First-principles data

According to PBEsol, HfTaC2 (R-3m, rhombohedral) (compare: mixture) has a volume in PBEsol of 11.52 Å³ per atom and a formation energy in PBEsol of -0.878 eV per atom.
At the r2SCAN level, EuCoGe3 (I4mm) shows a density of 7.88 g/cm³, an energy above competing phases of -40 meV/atom, a cohesive energy of 4.16 eV/atom and a states at Fermi level of 0.52 per eV per atom.